Simulation summary

PBE run on Sc2MgMo3 (P63/mmc) finished: volume = 18.8 Å³ per atom
r2SCAN run on Ca2BiI (R-3m) finished: formation energy = -1.36 eV per atom
HSE06 run on Cs5(N3)Se2 (I4/mcm) finished: calculated least direct gap = 1.92 eV
HSE06 run on Ba2BeF6 (P-3m1) finished: calculated least direct gap = 9.61 eV, density = 5.52 g/cm³, energy above competing phases = 191 meV/atom